* calcium hexaaluminate (CaAl12O19) in P6_3mc, No. 186: r²SCAN nearest neighbours (Al–O) 1.75 Å, nearest neighbours (Ca–O) 2.62 Å
* ZrCu6Ga6 in Immm, No. 71: r²SCAN nearest neighbours (Cu–Cu) 2.48 Å, nearest neighbours (Cu–Ga) 2.49 Å, nearest neighbours (Ga–Ga) 2.56 Å, nearest neighbours (Zr–Ga) 2.86 Å
* CaPd2Ag3 in P6/mmm, No. 191: r²SCAN nearest neighbours (Ag–Ag) 2.72 Å, nearest neighbours (Pd–Ag) 2.77 Å, nearest neighbours (Ca–Pd) 3.14 Å
* Ti2ZnAl in P4/mmm, No. 123: r²SCAN nearest neighbours (Ti–Ti) 2.76 Å, nearest neighbours (Zn–Al) 2.76 Å
* La3Rh6Sb2 in Im-3m, No. 229: r²SCAN nearest neighbours (Rh–Sb) 2.76 Å, nearest neighbours (La–Rh) 2.87 Å
* AgAu7Ga3 in C2/m, No. 12: r²SCAN nearest neighbours (Au–Ga) 2.54 Å, nearest neighbours (Ag–Au) 2.85 Å
* 6H-perovskite NaBa3Ru2O9: r²SCAN nearest neighbours (Ru–O) 1.84 Å, nearest neighbours (Na–O) 2.22 Å, nearest neighbours (Ba–O) 2.93 Å
* K3TlPd3O8 in C2/m, No. 12: r²SCAN nearest neighbours (Pd–O) 2.01 Å, nearest neighbours (Tl–O) 2.24 Å, nearest neighbours (K–O) 2.55 Å
* LaTiO3Br in C2/m, No. 12: r²SCAN nearest neighbours (Ti–O) 1.86 Å, nearest neighbours (La–O) 2.28 Å, nearest neighbours (La–Br) 3.14 Å
* TlMgSbS3 in P2_1/m, No. 11: r2SCAN+rVV10 nearest neighbours (Mg–S) 2.42 Å, nearest neighbours (Sb–S) 2.45 Å, nearest neighbours (Tl–S) 3.09 Å
* Tl2AuSnI6 in R3, No. 146: r2SCAN+rVV10 nearest neighbours (Au–I) 2.91 Å, nearest neighbours (Sn–I) 3.00 Å, nearest neighbours (Tl–I) 3.57 Å
* Y2NiIr4Ga3 in P-4m2, No. 115: r²SCAN nearest neighbours (Ir–Ga) 2.43 Å, nearest neighbours (Ni–Ir) 2.48 Å, nearest neighbours (Y–Ir) 3.13 Å
* Ca8Pt2Ag in Cm, No. 8: r²SCAN nearest neighbours (Ca–Pt) 2.93 Å, nearest neighbours (Ca–Ag) 3.19 Å
* C10H15N5O2 in P-1, No. 2: r2SCAN+rVV10 nearest neighbours (H–N) 1.03 Å, nearest neighbours (C–H) 1.08 Å, nearest neighbours (C–O) 1.22 Å, nearest neighbours (N–N) 1.29 Å, nearest neighbours (C–N) 1.33 Å, nearest neighbours (C–C) 1.37 Å
* C15H12Br2O in Cc, No. 9: r2SCAN+rVV10 nearest neighbours (C–H) 1.08 Å, nearest neighbours (C–O) 1.22 Å, nearest neighbours (C–C) 1.38 Å, nearest neighbours (C–Br) 1.99 Å
* Zr4Co in I4/m: r²SCAN nearest neighbours (Zr–Co) 2.78 Å
* CaMnFeC2 in I-4m2, No. 119: r²SCAN nearest neighbours (Fe–C) 1.95 Å, nearest neighbours (Mn–C) 1.95 Å, nearest neighbours (Ca–C) 2.92 Å
* C12H18Cd3N12O2S4 in P-1, No. 2: r2SCAN+rVV10 nearest neighbours (O–H) 0.97 Å, nearest neighbours (C–H) 1.08 Å, nearest neighbours (C–N) 1.31 Å, nearest neighbours (C–S) 1.71 Å, nearest neighbours (Cd–O) 2.23 Å
* Ba3Pr2UAs6 in C2/m, No. 12: r2SCAN+rVV10 nearest neighbours (U–As) 2.80 Å, nearest neighbours (Pr–As) 3.05 Å, nearest neighbours (Ba–As) 3.26 Å
* RbKNa2Li12Si4O16 in I4/m, No. 87: r²SCAN nearest neighbours (Si–O) 1.63 Å, nearest neighbours (Li–O) 1.89 Å, nearest neighbours (Na–O) 2.47 Å, nearest neighbours (K–O) 2.79 Å, nearest neighbours (Rb–O) 3.01 Å
* Ru2Rh3 in C2/m, No. 12: r²SCAN nearest neighbours (Ru–Rh) 2.65 Å
* CrFe3Al2 in Cmmm, No. 65: r²SCAN nearest neighbours (Cr–Fe) 2.43 Å, nearest neighbours (Fe–Al) 2.48 Å
* Cu4BrCl5 in Pmmn: r2SCAN+U nearest neighbours (Cu–Cl) 2.24 Å, nearest neighbours (Cu–Br) 2.40 Å
* Sc2InB2 in Cmmm, No. 65: r²SCAN nearest neighbours (B–B) 1.77 Å, nearest neighbours (Sc–B) 2.47 Å, nearest neighbours (In–B) 2.77 Å
* Ti7Se12 in P-1, No. 2: r²SCAN nearest neighbours (Ti–Se) 2.50 Å
* Rh4Pt8In in C2/m, No. 12: r²SCAN nearest neighbours (Rh–Pt) 2.71 Å, nearest neighbours (Pt–Pt) 2.75 Å, nearest neighbours (Pt–In) 2.78 Å
* BaSrPd4In2 in P-6m2, No. 187: r²SCAN nearest neighbours (Pd–In) 2.72 Å, nearest neighbours (Sr–Pd) 3.06 Å, nearest neighbours (Ba–Pd) 3.25 Å
* BaGa2Te4 in I422: r2SCAN+rVV10 nearest neighbours (Ga–Te) 2.64 Å, nearest neighbours (Ba–Te) 3.58 Å
* Ba4Au3Sn in Pmm2, No. 25: r²SCAN nearest neighbours (Au–Sn) 2.97 Å, nearest neighbours (Au–Au) 2.99 Å, nearest neighbours (Ba–Au) 3.42 Å
* Mg2VRh5B2 in P4/mbm, No. 127: r²SCAN nearest neighbours (Rh–B) 2.15 Å, nearest neighbours (V–Rh) 2.57 Å, nearest neighbours (Mg–B) 2.64 Å
* ZrPtZn in P-62m: r²SCAN nearest neighbours (Pt–Zn) 2.59 Å, nearest neighbours (Zr–Pt) 2.81 Å
* Ba2ZnGa in P2_1/m, No. 11: r²SCAN nearest neighbours (Zn–Ga) 2.47 Å, nearest neighbours (Ba–Zn) 3.37 Å